Calculated properties

interstitially incorporated Sn in amorphous LaAlO3, charge +3, mean over cells' lowest sites by r²SCAN (remark: a learned potential made the glass) → Sn Bader charge 1.89 e, total spin moment M_tot 1 μB
alpha-tin monoxide, defect pair of N at the O position and an O vacancy defect, charge +1, atom: Sn with 1 N at 2.15 Å and 2 O at 2.15 to 2.21 Å, 2.2 Å from the defect by r²SCAN → Sn Bader charge q (ground state) 1.18 e, defect-induced change in the Bader charge on tin -0.14 e
dimolybdenum carbide (Mo2C) (Pbcn), migration of the Sn interstitial, axes a < c < b by r²SCAN → Bader charge on Sn in the most stable configuration 0.05 e, magnetic moment of Sn in the lowest-energy state 0 μB, ΔV_rel (ground state) 20.8 Å3, d_min(Sn-Mo) in the lowest-energy configuration 2.50 Å, d_min(Sn-C) in the lowest-energy configuration 2.65 Å
niobium carbide (NbC) (Fm-3m), vacancy-mediated migration of Sn, on Nb's site, paired with a vacancy of Nb by r²SCAN → Bader charge on Sn in the most stable configuration 1.77 e, magnetic moment of Sn in the lowest-energy state 0 μB, ΔV_rel (ground state) 0.9 Å3, d_min(Sn-C) in the lowest-energy configuration 2.22 Å